First-principles data

Q: What does r2SCAN give for Eu3Sb5O12 [I-43m]?
A: The Eu atomic magnetic moment μ(Eu) is 5.96 μ_B.

Task: estimate the r2SCAN result for Sr₈Ca [I4/mmm, No. 139].
Answer: Ca atomic magnetic moment μ(Ca) 0.04 μ_B